Computed values

## tetragonal lead tin fluoride
r2SCAN results
ρ: 6.84 g/cm3
decomposition energy (negative if stable): 4 meV per atom
E_coh per atom: 4.09 eV/atom
lab value: density = 6.57 g/cm³ (tetragonal, X-ray density)

## RbCo2In9 (space group No. 191)
r2SCAN results
V/N: 23.7 A^3/atom

## CrWCl6 (space group P-31m)
r²SCAN+U results
largest site-resolved magnetic moment: 2.67 μ_B
magnetization: 0.00 T

## Cs2CoCl5 (space group No. 123)
r²SCAN+U+rVV10 results
transport spin polarization for the optimal current direction: 0.0 %
largest altermagnetic splitting between spin-up and spin-down bands: 0.00 eV
mean altermagnetic spin-splitting energy ⟨ΔE⟩: 0.000 eV

## Al5Cr3O12 (space group P1)
r²SCAN+U results
calculated bandgap energy: 3.40 eV

## La4Cu2Fe2O11 (space group No. 6)
r²SCAN+rVV10 results
E_form: -2.61 eV/atom

## NaLaTe4 (space group No. 125)
r2SCAN results
bulk elastic modulus: 29 GPa

## Li3Ni2Sb2 (space group No. 122)
r2SCAN results
calculated bandgap energy: 0.00 eV

## Na2LiAlF6 (space group No. 225)
PBE0 results
magnetization M: 0.00 Bohr magnetons per atom

## RuSbO4 (space group No. 109)
r2SCAN results
magnetization M: 0.00 Bohr magnetons per atom

## MgCoGe2 (space group No. 63)
r2SCAN results
magnetization M: 0.00 Bohr magnetons per atom

## LaPdTe (space group No. 194)
PBE results
magnetization M: 0.00 Bohr magnetons per atom